PBEsol on r2SCAN geometries predicts that one impact of a neutral 25 eV Cl atom on bare silicon (100) with p(2×2) dimer buckling (incident along the normal, aimed at a point 0.1 Å from the highest Si atom, on a line that passes 0.10 Å from Si at the top and 1.82 Å from Si 1.4 Å below the top, slab at 0 K) (remark: not checked against measurements; one trajectory, not a mean) has a lasting energy change (of the relaxed slab holding the Cl and whatever left it, at rest, over the untouched slab and the free projectile) of 1.89 eV.